monoclinic ZrO2, complex formed by a Ge-for-Zr substitution and a Sc-for-Zr substitution (Ge(Zr)–Sc(Zr)), charge 0, spin 1/2, about C1 symmetry, nucleus: Zr with 7 O at 2.08 to 2.22 Å, 3.17 Å from the atom with the most spin
functional: r2SCAN on HSE06 geometries
remark: a lower, rearranged state exists; the isotropic part is numerically unsure by about 3 MHz; the isotropic part lacks core polarization; in a test radical the isotropic part was over 25% off the all-electron value
a_iso(⁹¹Zr): 5.13 MHz

HfZrO4 (#7), complex formed by a W-for-Hf substitution and a vacant O site (W(Hf)–Va(O)), polar orthorhombic phase, Hf and Zr in alternate (001) planes, charge -1, spin 1/2, on the O site with 1 Hf and 2 Zr at a mean 2.11 Å, about C1 symmetry, nucleus: Zr with 7 O at 2.03 to 2.32 Å, 3.44 Å from the atom with the most spin
functional: HSE06
remark: hardly checked against measurements for such a metal; this charge is never the stable one; the ground state is unsure; the isotropic part is numerically unsure by about 3 MHz; the isotropic part lacks core polarization
a_iso(⁹¹Zr): -7.21 MHz

ZrSiO4 (I41/amd), vacancy of O, charge +1, spin 1/2, about Cs symmetry, nucleus: Zr with 7 O at 2.08 to 2.23 Å, 3.13 Å from the atom with the most spin
functional: PBEsol on HSE06 geometries
remark: this charge is never the stable one; the isotropic part is numerically unsure by about 3 MHz; the isotropic part lacks core polarization
a_iso(⁹¹Zr): 3.47 MHz